Simulation summary

## amorphous SiO2 surface bearing 4.1 OH groups per nm², reaction Mo(MeCp)(CO)2(NO) → Mo(MeCp)(CO)(NO)* + CO (Mo(MeCp)(CO)2(NO) = dicarbonyl(methylcyclopentadienyl)(nitrosyl)molybdenum) at a full inhibitor layer of acetic acid (bound by AcOH + OH* → C2H3O2* + H2O; 3.4 per nm²), less one molecule per cell,, 1.45 nm² cell
optB88-vdW//r²SCAN+rVV10 results
remark: not checked against measurements; an unconfirmed saddle; one patch of a glass that a learned potential made; the slab has a lower form
transition-state energy referenced to the reactants at infinite separation: 0.80 eV
reaction barrier from the adsorbed state: 1.75 eV
ΔE‡ shift of the TS level by the inhibitor (inhibited − uninhibited, best site on each): 0.13 eV

## clean Mo(110), reaction Ta(NtBu)(NMe2)3 → Ta(NtBu)(NMe2)2* + NMe2* (Ta(NtBu)(NMe2)3 = (tert-butylimido)tris(dimethylamido)tantalum) at a full inhibitor layer of (dimethylamino)trimethylsilane (bound by SiMe3(NMe2) → SiC5H14N* + ½ H2; 2.0 per nm²), less one molecule per cell,, 1.54 nm² cell
rev-vdW-DF2//r²SCAN+rVV10 results
remark: not checked against measurements
transition-state energy referenced to the reactants at infinite separation: -1.47 eV
reaction barrier from the adsorbed state: 0.77 eV
ΔE‡ shift of the TS level by the inhibitor (inhibited − uninhibited, best site on each): 1.93 eV
ΔE, separated reactants → adsorbed products: -1.96 eV

## amorphous Al2O3 surface bearing 7.2 OH groups per nm², reaction O-H* + Si3H8 → O-SiH(SiH3)2* + H2, 1.11 nm² cell
r²SCAN+rVV10 results
remark: this method missed its lab check on barriers; a higher saddle may lie on the way; an unconfirmed saddle; one patch of a glass that a learned potential made; other bonds change too; the slab has a lower form
transition-state energy referenced to the reactants at infinite separation: 0.34 eV

## bare NiSi(010) slab cut from the Pnma cell with b as its shortest edge, reaction MoO2Cl2 → MoOCl2* + O* at a full inhibitor layer of butanethiol (bound by BuSH → C4H9S* + H*; 4.4 per nm²), 1.13 nm² cell
r²SCAN+rVV10 results
remark: not checked against measurements; from a constrained structure, not a true saddle; the slab has a lower form
transition-state energy referenced to the reactants at infinite separation: -0.17 eV
ΔE‡ shift of the TS level by the inhibitor (inhibited − uninhibited, best site on each): 2.28 eV

## amorphous MoO3 with 4.1 OH per nm² (a model of molybdenum's native oxide), carrying the product of Mo(cht)(CO)3 → Mo(cht)(CO)2* + CO, reaction Mo(cht)(CO)2* + H2 → MoH(cht)(CO)2* + H* (with that H on an atom that held the fragment), 1.46 nm² cell
rev-vdW-DF2//r²SCAN+rVV10 results
remark: not checked against measurements; a higher saddle may lie on the way; a lower path may exist; a spin crossing wasn't calculated; one patch of a glass that a learned potential made; the precursor's own reaction is doubtful; the reference surface relaxed to a lower form; the surface rearranged as it relaxed
transition-state energy referenced to the reactants at infinite separation: 1.74 eV

## TiN (100), bare, reaction MoO2Cl2 → MoO2Cl* + Cl* at a full inhibitor layer of 1,2-ethanedithiol (bound by ethanedithiol → C2H5S2* + ½ H2; 3.4 per nm²), less one molecule per cell,, 1.78 nm² cell
optB88-vdW//r²SCAN+rVV10 results
remark: not checked against measurements; an unconfirmed saddle; the reference layer relaxed to a lower form
transition-state energy referenced to the reactants at infinite separation: -2.13 eV
reaction barrier from the adsorbed state: 0.72 eV
ΔE‡ shift of the TS level by the inhibitor (inhibited − uninhibited, best site on each): 1.35 eV

## amorphous HfO2 surface bearing 6.7 OH groups per nm², reaction Hf(NEtMe)4 → HfC12H32N4(H)* (in which the surface's O-H bond parts, with what it took from the surface in brackets; Hf(NEtMe)4 = tetrakis(ethylmethylamido)hafnium) at a full inhibitor layer of bis(dimethylamino)dimethylsilane (bound by SiMe2(NMe2)2 + H* → SiC4H12N* + C2H7N; 1.7 per nm²), 1.19 nm² cell
HSE06-D3(BJ)//r²SCAN+rVV10 results
remark: not checked against measurements; one patch of a glass that a learned potential made
transition-state energy referenced to the reactants at infinite separation: -0.55 eV
ΔE‡ shift of the TS level by the inhibitor (inhibited − uninhibited, best site on each): 1.21 eV

## bare cubic TaN(100), distorted, reaction [C6H6N]* + Ta(NMe2)5 → NMe2* + [C6H6N]Ta(NMe2)4* (Ta(NMe2)5 = pentakis(dimethylamido)tantalum) at a full inhibitor layer of aniline (bound by aniline → C6H6N* + ½ H2; 3.9 per nm²), 1.54 nm² cell
optB88-vdW//r²SCAN+rVV10 results
remark: not checked against measurements; from a constrained structure, not a true saddle; its electronic state is in doubt; the ideal slab's distortion is peculiar to this cell
transition-state energy referenced to the reactants at infinite separation: 6.80 eV
reaction barrier from the adsorbed state: 7.72 eV

## Si0.5Ge0.5(100) surface in which each Si–Ge dimer has OH on Si and H on Ge, with the OH alternating between the two sides of the row, reaction Ge-H* + MoCl5 → Ge-MoCl4* + HCl at a full inhibitor layer of (dimethylamino)trimethylsilane (bound by SiMe3(NMe2) + H* → SiC3H9* + C2H7N; 3.3 per nm²), 1.22 nm² cell
HSE06-D3(BJ)//r²SCAN+rVV10 results
remark: not checked against measurements; an electron may have moved between the precursor and the surface; from a constrained structure, not a true saddle; one random arrangement of the alloy
transition-state energy referenced to the reactants at infinite separation: 3.04 eV
ΔE‡ shift of the TS level by the inhibitor (inhibited − uninhibited, best site on each): 4.04 eV

## bare NiAl(110), reaction MoO2Cl2 → MoOCl2* + O* at a full inhibitor layer of butanethiol (bound by BuSH → C4H9S* + ½ H2; 6.5 per nm²), 0.92 nm² cell
r²SCAN+rVV10 results
remark: not checked against measurements; from a constrained structure, not a true saddle; includes a rearrangement of the surface; the inhibitors move aside, over an unknown barrier; the top may be a constrained point on the way into the layer
transition-state energy referenced to the reactants at infinite separation: 0.87 eV
ΔE‡ shift of the TS level by the inhibitor (inhibited − uninhibited, best site on each): 2.94 eV

## clean W(110), reaction SiH3(NiPr2) → SiH3* + NiPr2* (SiH3(NiPr2) = (diisopropylamino)silane) at a full inhibitor layer of aniline (bound by aniline → C6H6N* + ½ H2; 2.7 per nm²), 1.48 nm² cell
r²SCAN+rVV10 results
remark: not checked against measurements; from a constrained structure, not a true saddle; the inhibitors move aside, over an unknown barrier
transition-state energy referenced to the reactants at infinite separation: 1.55 eV
reaction barrier from the adsorbed state: 3.36 eV
ΔE‡ shift of the TS level by the inhibitor (inhibited − uninhibited, best site on each): 4.69 eV

## clean Cu(111), reaction Si2Cl6 → Si(SiCl3)Cl2* + Cl* at a full inhibitor layer of aniline (bound by aniline → C6H6N* + ½ H2; 5.4 per nm²), 1.48 nm² cell
rev-vdW-DF2//r²SCAN+rVV10 results
remark: not checked against measurements; a surface atom is drawn up, over an unknown barrier; from a constrained structure, not a true saddle; its electronic state is in doubt
transition-state energy referenced to the reactants at infinite separation: 2.60 eV
reaction barrier from the adsorbed state: 2.93 eV
ΔE‡ shift of the TS level by the inhibitor (inhibited − uninhibited, best site on each): 2.34 eV